Calculations on a N$_{i}$-N$_{i}$ pair in hexagonal gallium nitride (charge +1, spin 1/2, about C1 symmetry, nucleus: Ga with 4 N at 1.93 to 1.94 Å, 2.72 Å from the atom with the most spin) with HSE06 hybrid DFT yield a ⁶⁹Ga quadrupole coupling constant of 16.0 MHz, a quadrupole asymmetry parameter of 0.61, a site spin magnetisation (Voronoi-cell integration) of 0.006 electrons, a s-orbital spin population in the atom's PAW sphere of 0.003 electrons, an atomic p spin population ρ$_p$ (PAW sphere) of 0.004 electrons and an integrated d spin density inside the atomic PAW sphere of 0.002 electrons. Calculations on the gas-phase dissociation B(vinyl)2 → B(vinyl) + C2H3 with ωB97M-V//ωB97X-D3(BJ) (remark: not checked against measurements) yield a bond dissociation energy at 0 K of 4.03 eV. With PBE0-D3(BJ), we obtain for gaseous Zr(OMe)4(C2H4) a shortest Zr-O distance, centre to ligand of 1.922 angstrom, a longest zirconium-oxygen distance from centre to ligand of 1.932 angstrom, a shortest Zr-C distance, centre to ligand of 3.539 angstrom, a longest zirconium-carbon distance from centre to ligand of 3.547 angstrom, an IAO net atomic charge on the central zirconium atom of 1.61 e and a Bader charge of the central Zr atom of 2.65 e. Calculations on dissociative ionization of gas-phase CHBrI$_2$ by electron impact to give CHBrI⁺ + I + 2e⁻ with r²SCAN-D4//ωB97X-D3(BJ) yield a reaction threshold energy from thermochemistry at 0 K of 9.67 eV. Calculations on the reaction Ni(iPr-dad)* → Ni* + iPr-dad* on Si-terminated NiSi2(111) (iPr-dad: 1,4-diisopropyl-1,4-diazabutadiene) with RPBE//rev-vdW-DF2 (remark: this method puts whole depositions too far uphill) yield a ΔE$_{rxn}$ (species adsorbed separately) of -0.56 eV. Calculations on an O atom (bonded to 1 Ga and 2 Zn; 2.73 Å from the defect) at an O vacancy holding one H (charge +1; as H on metal; the missing O was bonded to 1 In and 3 Zn; nearest metals In at 2.0 Å, Zn at 2.1 Å, Zn at 2.2 Å, Zn at 2.7 Å and Zn at 3.2 Å) in amorphous In-Ga-Zn oxide (In:Ga:Zn = 3:1:1) with r2SCAN meta-GGA (remark: such values missed their lab check; a learned potential made the glass; the sign means little, as η is near 1) yield a ¹⁷O NMR quadrupolar coupling parameter C_Q of 4.25 MHz and a η (EFG) of 0.97. Calculations on tricarbonyl(trimethylenemethane)ruthenium adsorbed on a full inhibitor layer of CF3COOH (bound by CF3COOH + NH2* → C2O2F3* + NH3; 3.4 per nm²) on amorphous Si$_3$N$_4$, surface groups: 4.3 NH$_2$/nm² + 4.3 NH/nm² (1.16 nm² slab cell, gas phase at 10 Pa) with transition-state theory on r²SCAN+rVV10 (remark: not checked against measurements; one patch of a glass that a learned potential made; the slab has a lower form; with estimated vibrations) yield a log10(equilibrium coverage) of the molecularly adsorbed species at 250 °C, as a fraction of sites and with reactions neglected of -8.6. With r²SCAN+rVV10, we obtain for the polar Pca2₁ phase of HfO$_2$ with 6.25 cat.% Y and 6.25 cat.% Nb (zero pressure, single Hf$_{28}$Y$_2$Nb$_2$O$_{64}$ SQS realization, uniform (no nucleation or domain walls) switching via Pbcm with through-plane O displacement past the cations) an average anion displacement during polarization switching, measured against the cations of 0.692 angstrom and an average effective charge carried by an anion during switching of -2.03 e. Calculations on the point defect Ir$_{C}$ in 4H-silicon carbide (2a site, 4-fold coordinated by Si, average neighbour distance 1.89 Å, at the chemical potentials giving the lowest formation energy, μ_Ir = -0.87 eV and μ_C = 0 eV referenced to the elements) with r²SCAN with HSE06 band edges (remark: not converged with the cell's size; not checked against measurements) yield a formation energy (charge +1, Fermi level at VBM) of 3.12 eV and a formation energy (charge -1, Fermi level at VBM) of 8.46 eV. Calculations on the reaction H2S(g) → S(surface) + H2(g) on initially unpassivated aluminum (110) surface with sulfur adsorbed to an areal density of 2.2 atoms/nm² (lateral cell area of 0.90 nm²) with RPBE//r²SCAN+rVV10 (remark: r2SCAN+rVV10 missed its lab check) yield an average reaction energy from zero to this coverage of -1.26 eV. With rev-vdW-DF2, we obtain for an adsorbed layer of bromine atoms on the Si termination of hexagonal-phase MoSi$_2$(10-11) (simulation cell of 1.07 nm² in the surface plane) (remark: not checked against measurements; the surface itself rearranges) an adlayer formation energy per adsorbate at 1.9/nm², with gas-phase Br$_2$ as the reference state of -1.81 eV, an adlayer formation energy per adsorbate at 5.6/nm², with gas-phase Br$_2$ as the reference state of -1.64 eV, an adlayer formation energy per adsorbate at 6.6/nm², with gas-phase Br$_2$ as the reference state of -1.61 eV, an adlayer formation energy per adsorbate at 7.5/nm², with gas-phase Br$_2$ as the reference state of -1.56 eV and an adlayer formation energy per adsorbate at 8.4/nm², with gas-phase Br$_2$ as the reference state of -1.51 eV. With GGA-PBEsol, we obtain for the Σ75 (7-51)[11-2] symmetric tilt grain boundary in CsCl-type IrAl (remark: not checked against measurements) an ideal work of separation of 3.16 J/m^2. Calculations on gaseous SnMe3(CH2Ph) (name: (benzyl)trimethyltin) with ωB97M-V without VV10//ωB97X-D3(BJ) yield a dipole moment of 0.78 D. Calculations on the reaction O-H* + Mo(NMe2)4 → O-Mo(NMe2)3* + HNMe2 (Mo(NMe2)4 = tetrakis(dimethylamido)molybdenum) on amorphous MoO3 with 4.1 OH per nm² (a model of molybdenum's native oxide) (1.46 nm² cell, gas at 10 Pa) with transition-state theory on rev-vdW-DF2//r²SCAN+rVV10 (remark: this method missed its lab check on sticking probabilities; a higher saddle may lie on the way; a structure isn't fully relaxed; an unconfirmed saddle; one patch of a glass that a learned potential made) yield an Arrhenius activation energy of the reaction from the adsorbed state at 250 °C of 0.74 eV, a common logarithm of the forward reaction rate coefficient (per second, from the adsorbed state) at 250 °C of 4.6 and a decadic logarithm of the reaction probability per incident molecule at 250 °C of 0.0. Calculations on the reaction O-H* + AlMe3 → O-AlMe2* + CH4 (AlMe3 = trimethylaluminium) at a full inhibitor layer of aniline (bound by aniline + OH* → C6H6N* + H2O; 4.5 per nm²), less one molecule per cell, on a-Al$_2$O$_3$ with an OH site density of 7.2 sites/nm² (lateral cell area: 1.11 nm²) with optB88-vdW//r²SCAN+rVV10 (remark: not checked against measurements; one patch of a glass that a learned potential made; the slab has a lower form) yield an energy of the transition state with respect to the separated reactants of -0.08 eV, an activation barrier relative to the adsorbed state of 0.99 eV, an inhibitor-induced shift in transition-state energy (inhibited minus uninhibited surface, each at its best site) of 1.39 eV, an adsorbed-product state energy with respect to the isolated reactants of -1.96 eV and a reaction energy from the separated reactants to the separated products of -2.08 eV. With optB88-vdW on rev-vdW-DF2 geometries, we obtain for an ordered monolayer of the thiol C11H24OS (R-SH → RS* + ½ H2, R = 11-hydroxyundecyl) on bare Cu(100) (4.51 molecules per nm², 2 per cell) (remark: not checked against measurements; without the metal adatoms that real thiolates bind) a grafting energy per molecule from the vapour onto the ungrafted surface (favourable when negative) of -2.70 eV.